r2SCAN+rVV10 predicts that rhombohedral RbAcS₂ [R-3m, rhombohedral] has a hole self-trapping energy of 0.25 eV and a hole polaron level depth (ε_pol − E_VBM) of 0.86 eV.

r2SCAN predicts that BaMg(CO3)2 [R-3c] has a hole self-trapping energy of 0.90 eV and a hole polaron level depth (ε_pol − E_VBM) of 2.17 eV.

r2SCAN gives ZnSO4·H2O [C2/c] a hole self-trapping energy of 0.78 eV and a hole polaron level depth (ε_pol − E_VBM) of 2.21 eV.

r2SCAN predicts that rhombohedral Mg₇Sn₉F₄₈ [R-3, rhombohedral] has a hole self-trapping energy of 1.40 eV and a hole polaron level depth (ε_pol − E_VBM) of 2.65 eV.

r2SCAN gives potassium beta-alumina (KAl₁₁O₁₇) a hole self-trapping energy of 1.13 eV and a hole polaron level depth (ε_pol − E_VBM) of 2.52 eV.

r2SCAN gives cubic Sr₂TiSiO₆ [Fm-3m, cubic] a hole self-trapping energy of 0.19 eV and a hole polaron level depth (ε_pol − E_VBM) of 1.01 eV.

r2SCAN gives orthorhombic rubidium metatitanate (Rb₂TiO₃) [Cmce, orthorhombic] a hole self-trapping energy of 0.67 eV and a hole polaron level depth (ε_pol − E_VBM) of 1.50 eV.

r2SCAN gives triclinic Na₂₃AgSi₁₂O₃₆ [P1, triclinic] a hole self-trapping energy of 1.27 eV and a hole polaron level depth (ε_pol − E_VBM) of 2.60 eV.

r2SCAN gives Ga2Ge2O7 [C2/c] a hole self-trapping energy of 1.01 eV and a hole polaron level depth (ε_pol − E_VBM) of 2.59 eV.

r2SCAN gives monoclinic YTa₃O₉ [P2₁/m, monoclinic] a hole self-trapping energy of 1.02 eV and a hole polaron level depth (ε_pol − E_VBM) of 2.44 eV.

r2SCAN gives orthorhombic NaTaO3 [Pnma] a hole self-trapping energy of 0.58 eV and a hole polaron level depth (ε_pol − E_VBM) of 1.81 eV.

r2SCAN predicts that monoclinic Dy₈Si₈O₂₇ [P2/m, monoclinic] has a hole self-trapping energy of 1.39 eV and a hole polaron level depth (ε_pol − E_VBM) of 3.15 eV.